Simulation summary

Within HSE06@PBE, SnZnSe2 (space group R3m) is found to have a theoretical min. direct gap of 0.753 eV. Within PET-OMat-S (machine-learned potential), dichromium tritelluride (space group R-3) is found to have a compression modulus of 33 GPa. Within LDA, a two-dimensional (2D) nanosheet of Hf3S5Se (space group R3) (number of layers: 3) is found to have a me* of 0.41 m0. Within GGA-PBEsol, the (001) sodium hexafluorophosphate surface (space group Fm-3m) (film thickness 3.9 Å) is found to have a specific surface energy of 0.10 J/m². Mn2FeCo (space group P4mm) was studied in MEAM (force field), where its elastic stiffness c44 equals 100.6 GPa and its VRH Poisson's ratio equals 0.363. Sn4As3 (space group R-3m) was studied in MACE-MPA-0 (machine-learned potential), where its formation energy equals -0.08 eV per atom. the (11-20) hcp rhenium surface (film thickness 6.9 Å) was studied in GGA-PBE, where its density of states within about 0.2 eV of the Fermi energy equals 0.900 states/eV per atom. When the (110) surface of Al (Fm-3m) is measured, the work function is 4.06 eV (fcc, (110) face). Within r²SCAN, the (110) fcc aluminium surface (film thickness 8.5 Å) is found to have an electron work function of 3.97 eV.